Simulation summary

Compound & Space group & Theory & Np-site μ_spin magnitude (incl. SOC) [μB] & Total spin moment M_spin with spin–orbit coupling (SOC) [μB per formula unit] \\
\hline
Rb4La3NpSe8 & R-3m & r²SCAN+rVV10 & 3.60 & 3.88 \\